Calculated properties

At the DFT (PBEsol) level, ordered Na0.5Li0.5MnO2 (P2) shows a lattice parameter a of 2.813 Å, a lattice parameter b of 6.054 Å, a length of lattice vector c of 4.669 Å, a density of 4.256 g/cm3, an avg. NN distance rNN of 1.979 Å and a lattice angle β of the conventional cell of 90.06 degrees.
At the HSE06@PBE level, AlB2N3 (Fmm2) shows a computed VBM–CBM gap of 3.63 eV.
At the PET-MAD-S 1.6+D3(BJ) (machine-learned potential) level, ordered Sn0.5Si0.25Ge0.25O2 (Pmmm) (+1% [100] uniaxial strain, lateral dimensions fixed) shows an E(ε) − E(0) of 1.561 meV per atom and a uniaxial stress σ (positive in tension) of 4.770 GPa.
According to PET-MAD-S 1.6 (machine-learned potential), Ga2Sc5N7 (R-3m) has a formation energy of -1.64 eV per atom.
At the DFT (PBEsol) level, TiSe2 (P42/nmc) shows a formation energy of -0.79 eV per atom.
At the revTPSS level, Sn7Ir5 (I4mm) (+1.5% [001] uniaxial strain) shows a computed VBM–CBM gap of 0.00 eV.
At the DFT (PBEsol) level, TiSi2O6 (C222) ((001) plane strained biaxially by -1.5%) shows a direction-averaged hole mass mh (harmonic mean) of 1.987 m0, an E(ε) − E(0) of 2.666 meV per atom and an average in-plane stress (σxx + σyy)/2 (tensile > 0) of -1.615 GPa.
According to MACE-MPA-0 (machine-learned potential), FeMnTi2 (P4/mmm) has a lowest optical-branch frequency at the BZ center (negative for an imaginary mode) of 166.9 1/cm.